r²SCAN, from the optical spectrum gives MgPd2Al (Fm-3m) a plasma energy of the free electrons of 8.26 eV.
r²SCAN, from the optical spectrum predicts that KBa2Au3 (P-3m1) has a plasma energy of the free electrons of 4.02 eV.
PBEsol, from the optical spectrum gives titanium monoselenide (TiSe) (P63/mmc) (wavelength: 633, thickness: 200) a plasma energy of the free electrons of 2.85 eV.
PBE, from the optical spectrum predicts that Sc3ZnC4 (Immm) (wavelength: 633, thickness: 10) has a plasma energy of the free electrons of 2.84 eV.
r²SCAN+rVV10, from the optical spectrum predicts that Zn2Te (Fm-3m) has a plasma energy of the free electrons of 5.08 eV.
PBEsol, from the optical spectrum gives LuPt (Cmcm) (wavelength: 633, thickness: 10) a plasma energy of the free electrons of 5.19 eV.
r²SCAN, from the optical spectrum gives MgPt (P4/mmm) (wavelength: 633, thickness: 10) a plasma energy of the free electrons of 7.27 eV.
r²SCAN, from the optical spectrum predicts that LuNi2In7 (I4/mmm) has a plasma energy of the free electrons of 5.15 eV.
r²SCAN, from the optical spectrum predicts that TlNbTe2 (R3m) has a plasma energy of the free electrons of 1.26 eV.
r²SCAN, from the optical spectrum predicts that Zr6NiTe2 (P-62m) has a plasma energy of the free electrons of 2.82 eV.
r²SCAN+rVV10, from the optical spectrum gives B2 MgTl (Pm-3m) a plasma energy of the free electrons of 9.56 eV.
PBEsol, from the optical spectrum predicts that PtCu2Bi (F-43m) (wavelength: 633, thickness: 10) has a plasma energy of the free electrons of 5.30 eV.
r²SCAN, from the optical spectrum predicts that 1T-rhodium ditelluride (P-3m1) has a plasma energy of the free electrons of 4.98 eV.
r²SCAN+rVV10, from the optical spectrum gives indium monotelluride (InTe) (F-43m) a plasma energy of the free electrons of 3.20 eV.
r²SCAN, from the optical spectrum predicts that Pd9HgTlPb (I4mm) has a plasma energy of the free electrons of 3.40 eV.
r²SCAN, from the optical spectrum gives YThSbTe (P4/mmm) a plasma energy of the free electrons of 4.93 eV.
r²SCAN, from the optical spectrum predicts that Sr3Al4Ge4 (Immm) has a plasma energy of the free electrons of 3.55 eV.
r²SCAN, from the optical spectrum gives LiAlB4 (P6/mmm) a plasma energy of the free electrons of 6.65 eV.
r²SCAN, from the optical spectrum predicts that L10 PtCd has a plasma energy of the free electrons of 7.26 eV.
r²SCAN, from the optical spectrum gives CsCl-type YRh (wavelength: 1550, thickness: 10) a plasma energy of the free electrons of 4.71 eV.
r²SCAN+rVV10, from the optical spectrum gives CaInN (P4/nmm) (wavelength: 633, thickness: 10) a plasma energy of the free electrons of 4.77 eV.
r²SCAN+rVV10, from the optical spectrum gives MgRhCuSn (F-43m) a plasma energy of the free electrons of 6.91 eV.
PBEsol, from the optical spectrum gives LiCa2CuSb4 (P-4m2) (wavelength: 633, thickness: 10) a plasma energy of the free electrons of 4.80 eV.
r²SCAN+rVV10, from the optical spectrum gives cesium auride (CsAu) (P63/mmc) a plasma energy of the free electrons of 2.36 eV.